{"formula": "SnAs2S", "sg": "P21/m", "xc": "r2SCAN+rVV10", "electron effective mass m* [m_e]": 0.17}